Computed values

| Crystal | System | Functional | Remark | Loss of infrared intensity per cell, expressed as that of a single line of equal height [km/mol] |
|---|---|---|---|---|
| OH-terminated amorphous SiO2 (4.1 OH nm⁻²) | loss peak (mostly the O-H stretch of hydrogen-bonded OH bonded to Si; the higher in wavenumber of 2 such) in the infrared difference spectrum (after less before, reacting groups only, field normal to the surface, 20 cm-1 line width) of the step O-H* + O-SiMe2(NMe2)* → (O)2SiMe2* + HNMe2 (earlier: SiMe2(NMe2)2 binds at O-H and loses NMe2 as HNMe2), slab model with a cell area of 1.5 nm² | r2SCAN+rVV10 | not checked against measurements; one small patch, and a learned potential made the glass; the product may have lower forms | 30 |